DFT (r2SCAN) predicts that a substitutional K impurity at the Si site (KSi) in sinoite (Si2ON2) (remark: the spin is unsure) has a no. of unpaired e⁻ (charge +2) of 1, a no. of unpaired e⁻ (charge +1) of 0.0, a no. of unpaired e⁻ (charge -1) of 2, a no. of unpaired e⁻ (charge -2) of 1, a no. of unpaired e⁻ (charge -3) of 0.0 and a local magnetic moment on the K atom in charge state +2, within its PAW sphere of 0.00 μ_B.

DFT (r2SCAN) gives a substitutional Ir impurity at the Ga site (IrGa) in zincblende GaAs (remark: the spin is unsure) a no. of unpaired e⁻ (charge +2) of 0.0, a no. of unpaired e⁻ (charge +1) of 1, a no. of unpaired e⁻ (charge 0) of 0.0, a no. of unpaired e⁻ (charge -1) of 1, a local magnetic moment on the Ir atom in charge state +1, within its PAW sphere of 0.40 μ_B and a local magnetic moment on the Ir atom in charge state -1, within its PAW sphere of 0.43 μ_B.

DFT (r2SCAN) gives N in an interstitial position (N_{i}) in ferroelectric TaLiO3 (remark: the spin is unsure; a lower state may be missing) a no. of unpaired e⁻ (charge +3) of 0.0, a no. of unpaired e⁻ (charge +2) of 1, a no. of unpaired e⁻ (charge 0) of 1, a no. of unpaired e⁻ (charge -1) of 0.0, a no. of unpaired e⁻ (charge -3) of 0.0 and a local magnetic moment on the N atom in charge state +2, within its PAW sphere of 0.55 μ_B.

DFT (r2SCAN) predicts that a substitutional Zn impurity at the Ta site (ZnTa) in B-Ta2O5 [No. 15] has a no. of unpaired e⁻ (charge +2) of 1, a no. of unpaired e⁻ (charge +1) of 0.0, a no. of unpaired e⁻ (charge -3) of 0.0 and a local magnetic moment on the Zn atom in charge state +2, within its PAW sphere of 0.01 μ_B.